We ran ωB97M-V/SMD//B3LYP-D4 with no outer waters and a literature proton hydration energy on Si(C$_{2}$H$_{4}$NO$_{2}$)(OH)$_{3}$(aq) + H$_{2}$O = Si(C$_{2}$H$_{4}$NO$_{2}$)(OH)$_{4}$⁻ + H⁺ (ligand, in any protonation state: glycinate) (remark: this method missed its lab check; the method's mean absolute error on like measurements is 4.1 log units) and found that its pKa at 25 °C is 8.2 and its standard Gibbs energy of reaction at 25 °C is 46.8 kJ/mol.